DFT results

Task: estimate the AM05 result for MoV2TiO6 (No. 146).
Answer: largest atomic spin magnetic moment 1.659 μB